Q: What does DFT (r2SCAN) give for boron-site gold in Al7BN8 (space group Cm) (ordered alloy) (remark: this charge state isn't settled)?
A: The distance from the Au atom to its nearest neighbour, N (charge +1) is 2.11 Å, the displacement of the Au atom from the lattice site (charge +1) is 0.33 Å, the distance from the Au atom to its nearest neighbour, N (charge 0) is 2.10 Å and the displacement of the Au atom from the lattice site (charge 0) is 0.27 Å.

Q: What does DD-RSH-CAM give for yttrium-site gold in YAl3N4 (space group Cm) (ordered alloy)?
A: The distance from the Au atom to its nearest neighbour, N (charge -2) is 2.09 Å and the displacement of the Au atom from the lattice site (charge -2) is 0.52 Å.